- cation-ordered rock salt Li3NbO4: r2SCAN+D3(BJ) formation energy -2.7 eV/atom
- CoCu2Al2 [I4mm]: DFT (PBEsol) formation energy -0.2 eV/atom
- BaCaZn [C2/m]: SCAN+rVV10 (remark: doubtful: it includes the strain energy of another functional's geometry) formation energy -0.1 eV/atom
- LaIr2In2 [I4/mmm]: r2SCAN meta-GGA formation energy -0.6 eV/atom
- Zr4Fe3RuCo16 [P-43m]: MACE-MPA-0 (machine-learned potential) formation energy -0.2 eV/atom
- CaMn2C2 [Fddd]: PET-OMat-S (machine-learned potential) formation energy -0.2 eV/atom
- Sc4GeS3 [I4/mmm]: vdW-DF-C09 (remark: doubtful: it includes the strain energy of another functional's geometry) formation energy -1.9 eV/atom
- δ-Al3Ni2 [P-3m1]: DFT (PBEsol) formation energy -0.6 eV/atom; vs measured: formation enthalpy = -282.4 kJ/mol (hexagonal, 298 K)
- Ag5CuAu2 [Pmm2]: DFT (PBEsol) formation energy 0.0 eV/atom
- Mg2Ga [P-62m]: DFT-LDA (remark: doubtful: it includes the strain energy of another functional's geometry) formation energy -0.2 eV/atom; vs measured: Mg2Ga (P-62c): formation enthalpy = -35.1 kJ/mol (referred to solid Mg and solid Ga)
- Mg6RhAg2 [P-3m1]: PET-MAD-S 1.6 (machine-learned potential) formation energy -0.2 eV/atom
- B2PSb [R3m]: HSE06 hybrid DFT (remark: doubtful: it includes the strain energy of another functional's geometry) formation energy 0.1 eV/atom